Computed values

SrCuSb (P6̄m2); DFT-PBEsol; phonon-limited resistivity at 300 K: 48.2 μΩ cm
Y2ZrZn (P4mm), on the lattice of Sc2ZrZn; DFT-PBEsol; phonon-limited resistivity at 300 K: 68.0 μΩ cm
Nb₄SiC₂P (P6̄m2); DFT-r2SCAN; phonon-limited resistivity at 300 K: 24.4 μΩ cm
BaPtZn₂Si (I4mm); DFT-PBEsol; phonon-limited resistivity at 300 K: 24.5 μΩ cm
Sr₂CaMg₃ (P4/mmm); DFT-r2SCAN; phonon-limited resistivity at 300 K: 16.5 μΩ cm
Ba₃CaAu (Pm3̄m); DFT-r2SCAN; phonon-limited resistivity at 300 K: 41.9 μΩ cm
V₂W₃ (R3̄m); DFT-PBEsol; phonon-limited resistivity at 300 K: 5.8 μΩ cm
ordered Ba₀.₅Sr₀.₅ (P6₃/mmc); DFT-PBEsol (remark: doubtful); phonon-limited resistivity at 300 K: 63.4 μΩ cm
Zr₂S (P3̄m1); DFT-r2SCAN; phonon-limited resistivity at 300 K: 30.9 μΩ cm
IrRu (Pmmn); DFT-r2SCAN; phonon-limited resistivity at 300 K: 7.5 μΩ cm
Zr₃Au (Pm3̄n), on the lattice of Ti3Au; DFT-r2SCAN; phonon-limited resistivity at 300 K: 27.2 μΩ cm
ordered Ti₀.₅Zr₁.₅Ga (Fmm2), on the lattice of HfZr3Ga2; DFT-r2SCAN; phonon-limited resistivity at 300 K: 54.5 μΩ cm
Y₃Sb₂Te (P3̄m1); DFT-PBEsol; phonon-limited resistivity at 300 K: 21.4 μΩ cm
fcc copper, +5.4% shear strain between [001] and [110]; DFT-r2SCAN; phonon-limited resistivity at 300 K: 1.7 μΩ cm; vs experimental value: unstrained Cu (Fm-3m): resistivity 1.72 μΩ cm (OFHC copper)
NbVW₂ (Fm3̄m); DFT-r2SCAN; phonon-limited resistivity at 300 K: 7.4 μΩ cm
Hf₂W₃CN₄ (P3m1); DFT-PBEsol; phonon-limited resistivity at 300 K: 43.1 μΩ cm
Sc₃Pd₂Ru (P4/mmm); DFT-r2SCAN; phonon-limited resistivity at 300 K: 9.7 μΩ cm
HfZrTiN2 (R3m); DFT-PBEsol; phonon-limited resistivity at 300 K: 50.3 μΩ cm
titanium trialuminide (TiAl₃) (Pmmm); DFT-PBEsol; phonon-limited resistivity at 300 K: 21.7 μΩ cm; vs experimental value: TiAl3 (phase not stated): resistivity 16.5 μΩ cm (fused sample)
NbV₂ (Fd3̄m); DFT-r2SCAN (remark: doubtful); phonon-limited resistivity at 300 K: 107.9 μΩ cm
AgLaPt (P4/nmm), on the lattice of MgLaPt; DFT-PBEsol; phonon-limited resistivity at 300 K: 17.6 μΩ cm
Sc2HfPd (P4/mmm); DFT-PBEsol; phonon-limited resistivity at 300 K: 42.6 μΩ cm
TaNbSi₃C₅ (P3m1); DFT-PBEsol; phonon-limited resistivity at 300 K: 140.3 μΩ cm
VTaC (P2₁/m), on the lattice of TiTaC; DFT-PBEsol; phonon-limited resistivity at 300 K: 35.5 μΩ cm
ordered TaGe₀.₅Si₁.₅ (Cm); DFT-PBEsol; phonon-limited resistivity at 300 K: 10.3 μΩ cm; vs experimental value: TaGe0.5Si1.5 (alloy, P6222): resistivity 73 μΩ cm (298 K)
ordered Ta₂Ga₀.₅In₀.₅C (P6̄m2), on the lattice of Ta4GaAlC2; DFT-r2SCAN; phonon-limited resistivity at 300 K: 19.5 μΩ cm
SrAgCuSi₂ (I4̄m2); DFT-PBEsol; phonon-limited resistivity at 300 K: 10.8 μΩ cm
WRu (R3); DFT-PBEsol (remark: doubtful); phonon-limited resistivity at 300 K: 293.8 μΩ cm
ZrPdAl (P6₃/mmc), on the lattice of ZrNiAl; DFT-PBEsol; phonon-limited resistivity at 300 K: 25.5 μΩ cm
CaCu2Si (R-3m); DFT-r2SCAN; phonon-limited resistivity at 300 K: 17.2 μΩ cm
LiAu₂ZnAl (P3m1); DFT-PBEsol; phonon-limited resistivity at 300 K: 9.8 μΩ cm
AgLaCu (P4/nmm), on the lattice of MgLaCu; DFT-PBEsol; phonon-limited resistivity at 300 K: 44.8 μΩ cm